| compound | symmetry | functional | frequency of the lowest Γ-point optical mode (negative values denote imaginary frequencies) [cm^-1] |
|---|---|---|---|
| Mg$_{2}$Ga$_{2}$Al$_{3}$ | C2/m | DFT (PBEsol) | 89.48 |